Compound; Method; Remark; Result
non-crystalline Al0.68Mg0.18P0.14O1.55; r2SCAN+rVV10; a learned potential made the glass; "density 2.987 g/cm³; Young's modulus 121 GPa; mean coordination of the cations 4.54; mean bond length 1.813 Å; formation energy -3.06 eV/atom"
non-crystalline Ta0.66Hf0.19Nb0.15O2.405; r2SCAN+rVV10; a learned potential made the glass; "density 7.207 g/cm³; Young's modulus 88.1 GPa; mean coordination of the cations 5.69; mean bond length 1.979 Å; formation energy -3.10 eV/atom"
a-Ti–Y (50 at.% Ti and 50 at.% Y); DFT-r2SCAN; a learned potential made the glass; "density 4.506 g/cm³; mean coordination 11.9; mean bond length 3.254 Å; formation energy 0.221 eV/atom"
non-crystalline Si0.24Sb0.17Se0.59; r2SCAN+rVV10; a learned potential made the glass; "density 3.853 g/cm³; Young's modulus 12.6 GPa; mean coordination 2.66; mean bond length 2.415 Å; formation energy -0.303 eV/atom"
non-crystalline Si0.53Zr0.24Al0.23O1.885; r2SCAN+rVV10; a learned potential made the glass; "density 3.102 g/cm³; Young's modulus 84.4 GPa; mean coordination of the cations 4.52; mean bond length 1.812 Å; formation energy -3.14 eV/atom"
amorphous Si83Mg10Al7 oxide; r2SCAN+rVV10; a learned potential made the glass; "density 2.322 g/cm³; Young's modulus 68.2 GPa; mean coordination of the cations 4.03; mean bond length 1.674 Å; formation energy -2.96 eV/atom"
a-W–Hf–Ta (80 at.% W, 10 at.% Hf and 10 at.% Ta); DFT-r2SCAN; a learned potential made the glass; "density 17.69 g/cm³; mean coordination 12.8; mean bond length 2.925 Å; formation energy 0.313 eV/atom"
non-crystalline Sb0.52Se0.48; r2SCAN+rVV10; a learned potential made the glass; "density 5.467 g/cm³; Young's modulus 22.9 GPa; mean coordination 2.63; formation energy -0.114 eV/atom"
amorphous Zn49Sn39Ga12 oxide; r2SCAN+rVV10; a learned potential made the glass; "density 6.130 g/cm³; Young's modulus 114 GPa; mean coordination of the cations 5.03; mean bond length 2.021 Å; formation energy -1.72 eV/atom"
non-crystalline Zn0.42Sn0.27W0.18Si0.13O1.76; r2SCAN+rVV10; a learned potential made the glass; "density 5.700 g/cm³; Young's modulus 80.2 GPa; mean coordination of the cations 4.82; mean bond length 1.944 Å; formation energy -1.99 eV/atom"
amorphous Si60Al24La16 oxynitride with 53% N; r2SCAN+rVV10; a learned potential made the glass; "density 3.684 g/cm³; Young's modulus 152 GPa; mean coordination of the cations 4.58; mean bond length 1.966 Å; formation energy -2.13 eV/atom"
non-crystalline Zn0.57Sn0.25Si0.18O1.43; r2SCAN+rVV10; a learned potential made the glass; "density 5.217 g/cm³; Young's modulus 90.8 GPa; mean coordination of the cations 4.60; mean bond length 1.957 Å; formation energy -1.92 eV/atom"
non-crystalline Hf0.58Al0.27Ti0.15O1.865; r2SCAN+rVV10; a learned potential made the glass; "density 7.424 g/cm³; Young's modulus 162 GPa; mean coordination of the cations 5.90; mean bond length 2.025 Å; formation energy -3.55 eV/atom"
non-crystalline Ga0.15Ge0.09As0.2Te0.56; r2SCAN+rVV10; a learned potential made the glass; "density 5.285 g/cm³; Young's modulus 23.3 GPa; mean coordination 2.84; mean bond length 2.631 Å; formation energy -0.0533 eV/atom"
non-crystalline Ga0.08Sb0.13Te0.79; a learned potential; -; "density 5.837 g/cm³; number density 28.76 atoms/nm³; mean coordination 2.84"
non-crystalline Hf0.82Y0.1La0.08O1.91; r2SCAN+rVV10; a learned potential made the glass; "density 8.810 g/cm³; Young's modulus 139 GPa; mean coordination of the cations 6.48; mean bond length 2.168 Å; formation energy -3.76 eV/atom"